First-principles data

According to r²SCAN+rVV10, from the Fermi surface, MoIn4S2 (space group No. 156) has a direction-averaged plasma frequency of 5.56 eV.
According to r²SCAN+rVV10, from the Fermi surface, V2Mo3Si3 (space group No. 42) has a direction-averaged plasma frequency of 2.47 eV.
At the r²SCAN+rVV10, from the Fermi surface level, Ca2PdH4 (space group No. 139) shows a direction-averaged plasma frequency of 3.43 eV.
According to r²SCAN+rVV10, from the Fermi surface, BiPtTe (space group No. 156) has a direction-averaged plasma frequency of 5.88 eV.
According to PBEsol, from the Fermi surface, BiNbS2 (space group No. 194) has a direction-averaged plasma frequency of 4.99 eV.
At the PBE, from the Fermi surface level, Ca3NiGa3Ge2 (space group No. 189) shows a direction-averaged plasma frequency of 3.31 eV.
At the r²SCAN, from the Fermi surface level, Ti2Pd2In (space group No. 127) shows a direction-averaged plasma frequency of 3.62 eV.
At the r²SCAN, from the Fermi surface level, Mn5C2 (space group No. 15) shows a direction-averaged plasma frequency of 2.05 eV.
According to r²SCAN+rVV10, from the Fermi surface, Ba2GeS (space group No. 62) has a direction-averaged plasma frequency of 0.77 eV.
According to r²SCAN, from the Fermi surface, FePd3H (space group No. 221) has a direction-averaged plasma frequency of 2.65 eV.
At the r²SCAN, from the Fermi surface level, cubic perovskite KBiO3 (space group No. 221) shows a direction-averaged plasma frequency of 2.52 eV.
According to r²SCAN, from the Fermi surface, Zr2PCl2 (space group No. 164) has a direction-averaged plasma frequency of 4.38 eV.
According to r²SCAN+rVV10, from the Fermi surface, PrRuRh2B2 (space group No. 180) has a direction-averaged plasma frequency of 3.74 eV.
At the r²SCAN, from the Fermi surface level, ScBe12 (space group No. 139) shows a direction-averaged plasma frequency of 5.11 eV.
At the PBE, from the Fermi surface level, L12 FeNi3 (space group No. 221) shows a direction-averaged plasma frequency of 5.96 eV.
According to r²SCAN, from the Fermi surface, PdTe (space group No. 166) has a direction-averaged plasma frequency of 6.48 eV.